Q: What does DFT (PBE) give for Co1 Rh1 [P-6m2, hexagonal]?
A: The formation enthalpy is 0.05 eV/atom.

Task: estimate the PBE+U result for GeSiO4 [Cc].
Answer: volume 18.1 Å³/atom

Task: estimate the PBE+D2 result for Ag1 Al1 Co1 [P3m1, trigonal] (in the unit cell of CoCuAl).
Answer: mean density of states in a window of roughly ±0.2 eV centred on EF 0.691 states/eV per atom, average Fermi velocity 3.529 10⁵ m/s, near-EF spin polarization -30.34 % and largest on-site spin moment 0.842 Bohr magnetons

Task: estimate the DFT (PBE) result for Al1 Fe1 O6 Y2 [Fm-3m, cubic].
Answer: mean density of states in a window of roughly ±0.2 eV centred on EF 0.398 states/eV per atom, near-EF spin polarization -100 % and largest on-site spin moment 0.873 Bohr magnetons

Task: estimate the DFT (PBEsol) result for C1 Sn1 Ti1 V1 [P3m1, trigonal] (in the unit cell of GeVCSn).
Answer: mean distance to the closest neighbouring atom 2.093 Å and ⟨d⟩ from the Ti site to its 4 NNs 2.630 Å

Task: estimate the DFT (PBE) result for tungsten dioxide [P42/mnm, tetragonal] (in the unit cell of HfO2).
Answer: mean density of states in a window of roughly ±0.2 eV centred on EF 0.884 states/eV per atom

Q: What does PET-OMAD-S (machine-learned potential) give for ordered Cd0.5Zn0.5O [P3m1, trigonal]?
A: The minimum optical phonon frequency ω_min at the Γ point (imaginary modes negative) is 64.08 cm^-1.

Q: What does SevenNet-0 (machine-learned potential) give for ordered Cd0.5Hg0.5Se [P3m1, trigonal]?
A: The VRH shear modulus G is 10.54 GPa, the VRH-averaged elastic modulus E is 29.21 GPa, the c11 is 57.71 GPa, the c12 is 38.46 GPa, the c13 is 32.24 GPa and the c33 is 62.96 GPa.

Task: estimate the r2SCAN meta-GGA result for Ag1 Al5 Mo1 W1 [P4/mmm, tetragonal].
Answer: a-axis length 3.850 Å, cell parameter along the c axis 8.263 Å, ρ 7.085 g/cc, mean distance to the closest neighbouring atom 2.722 Å, minimum first-shell distance around Mo 2.722 Å and largest Mo–ligand distance in the first coordination shell 2.864 Å

Task: estimate the DFT (PBE) result for WCu [P4/mmm] (-1% biaxial strain in the (001) plane) (remark: doubtful).
Answer: average of the two in-plane principal stresses (tension taken as positive) -3.071 GPa

Q: What does HSE06@PBE give for ordered Si0.5Ge2.5P4 [Cc, monoclinic]?
A: The computed lowest direct bandgap is 0.423 eV.

Task: estimate the MACE-MPA-0 (machine-learned potential) result for O2 P2 S1 [I4/mmm, tetragonal].
Answer: formation enthalpy -0.17 eV/atom